Simulation summary

Calculations on t-phase ZrO₂ (space group P42/nmc) with 12.5 cation% Te (fully relaxed Zr₂₈Te₄O₆₄ supercell, one special quasi-random structure) with DFT (LDA) (remark: the same calculation in r2SCAN+rVV10 missed its lab check) yield an energy above the polar orthorhombic phase (Pca2_1) of 44.1 meV per formula unit. With rev-vdW-DF2, we obtain for Si2 adsorbed on Si-terminated NbSi2(10-12) a nearest-neighbor distance from adsorbate Si to surface Si of 2.33 angstrom, a shortest Si–Nb bond length between adsorbate and surface of 2.53 angstrom and a d_Si–Si of the adsorbed species of 2.32 angstrom. With rev-vdW-DF2, we obtain for an ordered monolayer of the alcohol C18H38O (R-OH → RO* + H*, R = octadecyl, H* on a surface anion) on bare Cu2O(111) (4.84 molecules per nm², 3 per cell) (remark: this kind of calculation missed its lab check; such changes were mostly too negative; a non-stoichiometric surface may be more stable; not every molecule is bonded to the surface; protons moved, so the layer isn't quite the equation's product; includes a rearrangement of the surface) a Φ_coated − Φ_uncoated (step in E_vac at zero band bending) of -2.05 eV. With DFT (LDA), we obtain for wurtzite-structure AlN containing 16.7 at.% magnesium and 16.7 at.% hafnium relative to total cations ((0001) growth plane, +2% biaxial strain, one quasi-random Al₃₂Mg₈Hf₈N₄₈ simulation cell, free of domain walls) (remark: the same calculation in r2SCAN+rVV10 missed its lab check) a d33,eff of a clamped film along the film normal of 21.44 pm/V. Calculations on a pair of neutral Cu and Ge atoms in vacuum (lowest electronic state found, relative to the separated-atom limit) with scalar-relativistic PBE0 (remark: not checked against measurements) yield an interaction energy at a separation of 0.6 Å of 804.8 eV, an interaction energy at a separation of 0.7 Å of 465.9 eV, an interaction energy at a separation of 0.8 Å of 277.5 eV, an interaction energy at a separation of 0.9 Å of 166.5 eV, an interaction energy at a separation of 1 Å of 97.61 eV and an interaction energy at a separation of 1.1 Å of 58.21 eV. Calculations on the gas-phase ion-pair formation e⁻ + Te(OH)(OEt) → Te(OH)⁻ + OEt⁺ (rearranged) + e⁻ with ωB97M-V//ωB97X-D3(BJ) (remark: not checked against measurements) yield a thermochemical onset at 0 K of 6.79 eV. With PBEsol ΔSCF on r2SCAN+rVV10 geometries, we obtain for a Zr atom (in Cl2Zr; bonded to 2 Cl, and to 3 Si of the surface) of reacted ZrCl4 (split into Cl2Zr (on Si) and 2 × Cl (on Si)) on clean Si(100)-p(2×2) surface with asymmetric dimers (adsorbate coverage of 0.85 per nm²) (remark: its lab check passed, but had no case like this; its calibration, in a metal, may not carry over; other products may be lower; less sure, as electrons probably drifted into a level that the hole pulls down; less sure for a transition metal in a compound) a Zr 3d5/2 binding energy (referenced to the vacuum level of the adsorbate-free surface, calibrated to one measured line) of 185.38 eV. Calculations on Al/F co-substituted rutile TiO₂ (1 Ti-site Al and 1 O-site F per 8 f.u.) (pseudomorphic (110) film on MoO₂, lowest-energy arrangement identified, space group P1, parent rutile axes, a ≤ b) with r2SCAN+rVV10 (remark: not checked against measurements) yield a cell length a of 4.735 angstrom, a cell parameter along the b axis of 4.738 angstrom, a unit cell parameter c of 2.781 angstrom, a unit-cell volume per formula unit (V/Z) of 31.18 Å³ and a maximum angular distortion of the unit cell from 90° of 1.8 °. Calculations on C on Si's site next to interstitial H in 3C-SiC [F-43m] (in its lowest form at each charge) with DD-r2SCAN (remark: not checked against measurements) yield an ε(+1/0) − Ev of 1.54 eV, a d(ET − EV)/dp, +1/0 level of 4 meV/GPa and a shift per unit pressure of the (+1/0) trap depth measured from the conduction band edge, EC − ET of -6 meV/GPa. With rev-vdW-DF2//r2SCAN+rVV10, we obtain for the reaction AlCl* + F* + SiCl4(g) → AlCl2* + SiFCl3(g) at a top Al atom (originally bonded to 3 O and 3 F) on fluorinated α-Al2O3(0001), with 15.3 F per nm² (1.37 nm² cell) (remark: not checked against measurements; a state may be metastable) a reaction energy of the ligand's uptake of 0.79 eV. With PBEsol (partly with r2SCAN force constants) + T-matrix and Boltzmann transport, we obtain for Mo_Ga in alpha-Ga₂O₃ (defect charge +3, conc. 1E20 cm-3, w/o free-carrier scattering, directional avg.) (remark: the same calculation in r2SCAN missed its lab check on dopants that give free carriers; the defect's scattering is probably a little low; the change in the bonds probably reaches beyond the atoms calculated) a phonon thermal conductivity at 300 K with defect-induced force-constant changes but no mass difference of 12.6 W m-1 K-1. With PBE0-D3(BJ)//ωB97X-D3(BJ), we obtain for the gas-phase dissociative electron attachment e⁻ + GeMe(NH2)3 → GeMe(NH2)2⁻ + NH2 (remark: not checked against measurements) a thermochemical onset at 0 K of 2.36 eV. Calculations on a freestanding (110) thin film (t = 2.34 nm) of Ta [Im-3m] (10 ML thick) with DFT-r2SCAN yield a geometry-optimised interlayer separation (layers 1 and 2 from the top) of 2.231 angstrom, a geometry-optimised interlayer separation (layers 2 and 3 from the top) of 2.344 angstrom and a geometry-optimised interlayer separation (layers 3 and 4 from the top) of 2.334 angstrom. Calculations on a vacuum-separated HfO₂ (111) slab containing 6 cation planes and constructed from the non-centrosymmetric orthorhombic structure (space group Pca2_1) (polar axis along c, 1×2 cell, OH⁻ added to the positive face and H⁺ to the negative face, 2 of each per 90 Å² cell) with r2SCAN+rVV10 (remark: the same calculation in HSE06 missed its lab check; sensitive to the arrangement of H; the k-mesh can miss a band edge) yield a bulk-referenced ionization potential of the positively polarized surface of 6.86 eV and a depth of the bulk valence band maximum below the vacuum level of the negative polar face of 6.49 eV. With r2SCAN-D4/SMD//B3LYP-D4, we obtain for aqueous-phase scission of the silicon–oxygen bond in Si(OH)₃-OSiH₃ (a molecular model for SiO₂) by NH₃ (associative attack at 1 molar etchant, with 3 more water molecules included explicitly) (remark: this method missed its lab check) an overall free-energy barrier ΔG‡ (25 °C, largest climb from the reactants or any earlier minimum) of 101.4 kJ mol⁻¹ and a decadic logarithm of the Eyring–Polanyi rate per bond in s⁻¹ at 25 °C with etchant at 1 mol dm⁻³ of -5.0. Calculations on a C atom (bonded to 2 H and C, and to Ti of the surface; one of 2 alike) of intact adsorbed C2H4 on bare TiN(100) (coverage 0.86 per nm²) with r2SCAN on r2SCAN+rVV10 geometries yield a ground-state Bader charge of C of -0.11 e, an atoms-in-molecules (AIM) charge on C with the core vacancy present and its charge counted of -1.28 e and a screening electrons gained by the adsorbate with the core hole (Bader count, which overstates charge transfer) of 0.91. Calculations on the reaction Ta((CH3)3CN)(N(CH3)2)(NH2)* + H* → Ta((CH3)3CN)(NH2)* + HN(CH3)2* on N-terminated ε-TaN(10-11) with harmonic transition-state theory on optB88-vdW//rev-vdW-DF2 (remark: the same calculation in rev-vdW-DF2 missed its lab check on barriers; the saddle is only one stage's, and another may be higher; a much lower path may exist; DFT didn't follow the whole path) yield a log10 of the site-normalized forward rate constant in s⁻¹ at unit coverages, 200 °C of -9.7, a log10 of the site-normalized forward rate constant in s⁻¹ at unit coverages, 300 °C of -5.8, a log10 of the site-normalized forward rate constant in s⁻¹ at unit coverages, 400 °C of -3.0 and a log10(k_rev/s⁻¹) at 300 °C, per site at unit coverages of 2.2. Calculations on the reaction Ni(Me-amd)* + H* → Ni* + HMe-amd* on Si-terminated NiSi2(111) (HMe-amd: N,N'-dimethylacetamidine, Me-amd: N,N'-dimethylacetamidinate) with harmonic transition-state theory on optB88-vdW//rev-vdW-DF2 (remark: the same calculation in rev-vdW-DF2 missed its lab check on barriers) yield a log10 of the site-normalized forward rate constant in s⁻¹ at unit coverages, 200 °C of -3.6, a log10 of the site-normalized forward rate constant in s⁻¹ at unit coverages, 300 °C of -0.7, a log10 of the site-normalized forward rate constant in s⁻¹ at unit coverages, 400 °C of 1.4 and a log10(k_rev/s⁻¹) at 300 °C, per site at unit coverages of 6.9. Calculations on tetragonal (P42/nmc) Hf0.5Zr0.5O2 with Gd on 6.25% of the cation sites and compensating vacancies on 1.56% of the O sites (clamped to the polar phase's (111) plane at -3% biaxial strain, in its own lowest orientation, one quasi-random Hf15Zr15Gd2O63 cell) with r2SCAN+rVV10 (remark: the tetragonal cell is distorted, and is tetragonal only on average) yield a mean Z* of Gd of 4.01 e, a mean Z* of Hf of 5.16 e, a mean Z* of Zr of 5.30 e and a mean Z* of O of -2.62 e. With rev-vdW-DF2, we obtain for V2C [Pbcn] an ω_max (no LO–TO splitting) of 737 1/cm, a phonon zero-point energy of 0.073 eV/atom and a vibrational contribution to the molar entropy at 298 K, per mole of formula units of 50.4 J/(mol K). Calculations on a 4-atom W cluster on monolayer WSe2 (lowest flat-lying form) with r2SCAN+rVV10 yield a shortest W-W bond length in the cluster of 2.32 angstrom, a shortest distance to a surface Se atom of 2.53 angstrom, a net atomic charge summed over the cluster, Bader method of 0.76 e, a cluster net spin magnetic moment from Hirshfeld analysis of 1.2 μ_B and a cluster adhesion energy referenced to the unrelaxed gas-phase cluster in its supported shape (positive means bound) of 2.87 eV. With RPBE//rev-vdW-DF2, we obtain for Ru(cymene)(tmm) adsorbed on Ru(0001) precovered with 10.1 H per nm² (1.59 nm² cell, cymene: p-cymene, tmm: trimethylenemethane) (remark: the same calculation in rev-vdW-DF2 missed its lab check on clean surfaces; the search may have missed a lower arrangement of the layer) a binding energy to the surface (negative if bound) of 1.52 eV and an adsorption energy difference from the bare surface (positive if weaker) of 0.48 eV. Calculations on the reaction SiH2Cl2(g) → SiH2Cl* + Cl* (dissociative adsorption; the two halves go to facing atoms of two dimer rows) at whichever two nearby dimer atoms give the lowest path (bare Ge and bare Ge) on clean Si(001)-(2×1) whose top two atomic layers are Ge (cell cross-section 2.36 nm² parallel to the surface) with r2SCAN+rVV10 (remark: not checked against measurements) yield an E_ads before reaction (negative = bound) of -0.46 eV and a reaction energy ΔE, separated reactants → product of -1.12 eV. With ωB97M-V//ωB97X-D3(BJ), we obtain for the gas-phase DEA reaction C₂HF + e⁻ → C₂F⁻ + H (parent molecule: fluoroacetylene) (remark: not checked against measurements) a thermochemical onset at 0 K of 2.52 eV.